Calculated properties

crystal; space group; case; theory; remark; net spin magnetic moment per cell [μ_B]; largest single-site spin moment (m_max) [μ_B]
BaMgF4; Cmc21; Cu substituting for Mg, 1 in 4; vdW-DF-C09; -; 1; 0.691
wurtzite-stannite Cu2MgSiS4; -; Ta dopant on a Cu site (Ta_Cu), 1/8 substitution; OFR2; -; 2; 0.895
alpha-V2Zn3O8; -; Sn dopant on a vanadium site (Sn_V), 1/4 substitution; vdW-DF2; doubtful: the moment doesn't fit the electron count, so bands are partly filled on this k-mesh; 0.807; 0.124
cubic ZnO2; -; In dopant on a Zn site (In_Zn), 1/16 substitution; PBEsol; -; 1; 0.431